{"formula": "BaP2TeO8", "sg": "C2/m", "xc": "r2SCAN shifted to the HSE06 gap", "refractive index extrapolated to infinite wavelength": 1.85, "high-frequency dielectric constant": 3.41, "RI at 589 nm": 1.89, "double refraction at long wavelengths": 0.083, "birefringence Δn at 589 nm": 0.094, "reciprocal dispersive power": 24}
{"formula": "tetragonal Ag1 In3 Mg4", "sg": "P4/mmm", "xc": "r2SCAN", "volume [Å^3/atom]": 22}